Task: estimate the a mean-field microkinetic model on RPBE//rev-vdW-DF2 (worse than guessing on published processes) result for thermal ALD of Rh on Rh(111) from Rh(Me-amd)(CO)2, then O2, then NH3 (doses: 10 Pa for 2 s then 100 Pa for 10 s then 100 Pa for 10 s, with 5 s purges, Me-amd: N,N'-dimethylacetamidinate) (remark: this model missed its lab check; the model has no sink for the precursor's carbon, so any that stays limits growth; unlimited, CVD-like growth from an endless supply of gas, with solid C favoured).
Answer: net Rh loading per cycle at T = 300 °C 48 atoms/nm²